DFT results

LaCuW2O8 (10-1) surface (space group P-1), top layer O, then O by r²SCAN => outer atoms move out from slab middle (O) 0.08 Å
ZnAl10O16 (space group R3m), F-for-O substitution, site 9b at 0.17 0.83 0.76 by r2SCAN with HSE06 band edges (remark: further charges may be stable) => unpaired electrons (charge +1) 0.00, unpaired electrons (charge 0) 1
Mg0.75Cr0.25O (space group Fm-3m), random alloy by r²SCAN (remark: The cell didn't keep the structure that is given, since it was strained by 5%, so its values are those of a distorted form) => volume 10 Å³/atom
Hf3O3N2 (space group Cm), N on O's site, site 2a at 0.17 0 0.87 by r2SCAN with HSE06 band edges (remark: further charges may be stable) => unpaired electrons (charge 0) 1, unpaired electrons (charge -1) 0.00
La3Cu3Sb4 (space group I-43d), La self-interstitial, in the growth that favours it most by r2SCAN with HSE06 band edges (remark: further charges may be stable) => formation energy with Fermi level in mid gap 6.17 eV
GaN0.923P0.077 (space group F-43m), random alloy by r²SCAN => volume 12 Å³/atom
MoFe2P12 (space group Pbcn), H interstitial by HSE06 => transition level above valence band (+1/0) 0.62 eV, transition level below conduction band (+1/0) 0.01 eV
Ba7Al13 (10-10) surface (space group P-3m1), top layer a half layer of Al, then Ba2Al3, 2 Al and Ba3Al by r²SCAN => tensile surface stress averaged over directions 0.2 N/m
Ba7SnBi2O2 (101) surface (space group I4/mmm), top layer a half layer of Ba, then BaO by r2SCAN+rVV10 => surface energy 0.7 J/m2
Ni0.746Pd0.254 (space group Fm-3m), random alloy by r²SCAN => mean sizes of spin moments in atomic spheres (Ni) 0.89 μB, mean sizes of spin moments in atomic spheres (Pd) 0.26 μB
Ba2MnS3 (001) surface (space group Pnma), top layer Mn, then S, from the bulk band edges by r2SCAN+rVV10 => electron affinity 3.0 eV
Pb2(SO4)F2 (space group C2/c), Cl on O's site, site 8f at 0.09 0.36 0.29 by r2SCAN with HSE06 band edges (remark: further charges may be stable) => transition level above valence band (+1/-1) 2.23 eV, transition level below conduction band (+1/-1) 2.82 eV